DFT results

Compound, System, Theory, Remark, Isotropic ⁶⁹Ga hyperfine coupling a [MHz], Axial ⁶⁹Ga hyperfine coupling b (A∥ = a + 2b) [MHz]
GaN, "pair made of a Fe atom occupying a Ga lattice site and a Ga vacancy (FeGa–VGa), charge -3, spin 5/2, about C1 symmetry, nucleus: Ga with 4 N at 1.85 to 1.99 Å, 3.14 Å from the atom with the most spin", DD-PBE0 on HSE06 geometries, the isotropic part lacks core polarization, 21.0, 1.65